DFT results

Crystal & Case & Functional & Remark & Energy of the segregated solute minus that of the solute on a substitutional site in bulk Mo [eV] \\
\hline
Pd impurity at the bcc Mo Σ7 (321)[-111] symmetric tilt GB & substituting on the most compressed Mo site, one solute atom per 0.93 nm² & DFT (r2SCAN) & this method missed its lab check & -1.12 \\